Calculations on Sb substituting for Si (site 3 of 9) in SnSi3 (P3m1) (1 in 27) with r²SCAN+rVV10 yield a substitution energy E_sub of 0.73 eV.
With HSE06 hybrid DFT, we obtain for the (110) surface plane of PtAu4Ag (Cmc2_1, No. 36) (8.4 Å thick) a work function φ of 5.01 eV.